Computed values

Compound, Symmetry, Case, Theory, Remark, Formation energy [eV]
W3MoS2Se6, P-6m2, "neutral interstitial S, 36-atom cell, from the pure elements", DFT (PBEsol), doubtful: it includes the strain energy of another functional's geometry, 1.20
GeSiC3, Cm, "neutral missing C atom (site 3 of 6), 30-atom cell, from the pure elements", DFT (PBEsol), -, -1.04
CaLa2Zn, P4/mmm, "neutral Zn vacancy, 32-atom cell, from the pure elements", DFT (r2SCAN), -, 1.29
Hf4RhAu, P4/mmm, "neutral missing Hf atom (12-fold site), 24-atom cell, from the pure elements", DFT (r2SCAN), -, 3.52
Sc8PTe3S3, R-3m, "neutral N interstitial, 30-atom cell, from the pure elements", DFT (r2SCAN), -, -1.75
WMoSi4C6, P3m1, "neutral missing C atom (site 5 of 6), 48-atom cell, from the pure elements", r²SCAN+SOC, doubtful: it includes the strain energy of another functional's geometry, 2.04
NbRuCoAl, P4mm, "neutral missing Al atom (site 2 of 3), 48-atom cell, from the pure elements", r²SCAN+rVV10, not the ground state; doubtful: it includes the strain energy of another functional's geometry, 4.09
Nb4AlGeC2, P-6m2, "neutral Ar interstitial, 32-atom cell, from the pure elements", rev-vdW-DF2, doubtful: it includes the strain energy of another functional's geometry, 7.31